Simulation summary

BiIr2S2Sb in P2_1, No. 4 was studied in r2SCAN+rVV10, where its volume equals 19 Å³/atom.